A carbon substitutional on oxygen in m-HfO2 (O site surrounded by 3 Hf atoms averaging 2.08 Å away, m_tot(q = +3) = 1 μB, m_tot(q = +2) = 0 μB) was studied in HSE06 (remark: it has rearranged away from the named sites; one charge is never the lowest (negative U); the spin is unsure; such barriers missed their lab check, and real ones can be far lower), where its classical capture barrier from the configuration-coordinate curves (electron capture at charge +3) equals 0.77 eV and its Marcus capture barrier (electron capture at charge +3) equals 0.54 eV.